DFT results

formula; space group; system; method; remark; result
rhombohedral Sr2NiCu; R3m, #160; (11-20) face, 4.2 Å film; HISS; doubtful: it includes the strain energy of another functional's geometry; surface energy γ 0.61 J m-2
monoclinic ordered InP0.375Sb0.625; Cm, #8; substitutional Si on the In site (SiIn) (site 5 of 8), 1 in 24; DFT (r2SCAN); -; computed energy gap between occupied and unoccupied states 0.000 eV
trigonal Hf2CrN3; P-3m1, #164; substitutional Fe on the Cr site (FeCr), 1 in 8; DFT (r2SCAN); -; "length of lattice vector a 3.160 angstrom; c-axis length 14.87 angstrom; doped-site bond distance d_avg, averaged over the 6 nearest neighbours 2.229 angstrom; per-atom volume change ΔV/V0 0.416 %"
trigonal Ca3YAl8; P3m1, #156; substitutional Na on the Ca site (NaCa) (next to 12 Al and 4 Ca), 1 in 9; DFT (PBEsol); -; substitution energy E_sub 1.05 eV
tetragonal InBi3Te4; I4/mmm, #139; (100) face, 9.6 Å film; r2SCAN+D4; -; work function Φ 4.19 eV
monoclinic Ag3BiTe4; C2/m, #12; substitutional P on the Te site (PTe) (next to 4 Ag and 2 Bi), 1 in 12; MACE-MPA-0 (machine-learned potential); -; substitution energy E_sub 1.04 eV
orthorhombic Cu2GeS2Se; Imm2, #44; -; SevenNet-0 (machine-learned potential); -; "G_VRH 19.31 GPa; E_Hill 52.83 GPa; Poisson's ratio (Hill) 0.368; longitudinal wave velocity of the polycrystalline aggregate 4.406 km s⁻¹; transverse sound velocity vt of the polycrystalline aggregate 2.013 km s⁻¹; Debye temperature derived from elastic moduli 249.2 K"
monoclinic KHfO3; C2/c, #15; -; DFT (PBEsol); -; cell volume per atom 16.3 Å³/atom
orthorhombic ordered SnSe1.5Te0.5; Pmn2_1, #31; nanosheet, 2 layers; HSE06+D3(BJ); doubtful; electron affinity 4.96 eV
PtSe2Br2; -; neutral antisite Se on the Br sublattice (SeBr) in a sheet, 20-atom cell; DFT (PBEsol); -; "net spin magnetic moment per cell 1 Bohr magnetons; largest local magnetic moment (spin contribution) 0.377 Bohr magnetons"
trigonal zinc perrhenate; P-3m1, #164; nanosheet, 2 layers; r2SCAN+D3(BJ); -; average nearest-neighbor distance 1.760 angstrom
orthorhombic Sc2MnRh3; Cmmm, #65; (100) face, 4.4 Å film; r2SCAN+rVV10; -; magnetization M 0.77 μ_B/atom
triclinic MoOBrCl3; P1, #1; -; rev-vdW-DF2; doubtful; mh* (harmonic average over directions) 2.414 m₀
SrMg4AgZn2; R-3m; Cd substituting for Ag, 14.3% Cd; hybrid DFT (HSE06); -; DOS within ~0.4 eV of EF 0.383 states/eV per atom
monoclinic Cu2RhSe4; P2/m, #10; -; DFT (PBEsol); -; DOS within ~0.4 eV of EF 0.386 states/eV per atom
trigonal KNiRhCl6; P312, #149; -; TM; -; largest local magnetic moment (spin contribution) 1.539 Bohr magnetons